Sr2AuP (#225); WC; calculated band-gap energy: 0.53 eV
Na2YBiTe4 (#10); DSH; calculated band-gap energy: 2.05 eV
CrMoNi8 (#83); r2SCAN+SOC; calculated band-gap energy: 0.00 eV
BaSi2 (#164), on the lattice of CaSi2; PBEsol; calculated band-gap energy: 0.00 eV [lab value: unstrained BaSi2 (orthorhombic): band gap 1.3 eV (polycrystal, resistivity vs temperature)]